DFT results

B6BrK3O10 (R3m, No. 160), Ba_K center / r²SCAN with HSE06 band edges / number of unpaired electrons per defect of charge +1 0.00 / number of unpaired electrons per defect of charge 0 1 / number of unpaired electrons per defect of charge -1 0.00
ClInS4Sb2 (C2/m, No. 12), Va_Sb center, site multiplicity 4, Wyckoff letter i, coordinates 0.45, 0, 0.22 / r²SCAN+rVV10 with HSE06 band edges / number of unpaired electrons per defect of charge +3 0.00 / number of unpaired electrons per defect of charge +2 1 / number of unpaired electrons per defect of charge +1 0.00 / number of unpaired electrons per defect of charge -3 0.00